First-principles data

| Crystal | Case | Theory | Remark | Result |
|---|---|---|---|---|
| the gas-phase oxidative addition Ni(PF3)3 + HI → NiHI(PF3)3 | - | PW6B95-D3(BJ)//ωB97X-D3(BJ) | the same calculation in ωB97M-V missed its lab check on activation energies | enthalpy of the singlet transition state for step 2 of 2 relative to the separated reactants at 298 K -54.9 kJ/mol |
| gas-phase reaction Hf(N(CH3)2)4 + cyclo[NHSiH2NHSiH2] → Hf(NHSiH2NHSiH2N(CH3)2)(N(CH3)2)3 | second reactant: a molecular model of a silazane ring of two Si; surface modeled: silicon nitride | PW6B95-D3(BJ)//ωB97X-D3(BJ) | not checked against measurements; a structure keeps a stray imaginary mode | enthalpy of the singlet transition state for step 2 of 2 relative to the separated reactants at 298 K -79.9 kJ/mol |
| gas-phase silylation RhCp(CO)2 + SiH4 → Rh(SiH3)(CO)2 + CpH | - | PW6B95-D3(BJ)//ωB97X-D3(BJ) | not checked against measurements; a lower saddle may exist | enthalpy of the singlet transition state for step 2 of 2 relative to the separated reactants at 298 K 135.0 kJ/mol |
| gas-phase silyl group transfer between NbF5 and Si2H6 producing Nb(SiH3)F4 and SiH3F | - | PW6B95-D3(BJ)//ωB97X-D3(BJ) | not checked against measurements; part of the path wasn't followed, so the barrier may be higher | enthalpy barrier at 298 K for the singlet channel relative to the free reactants 78.7 kJ/mol |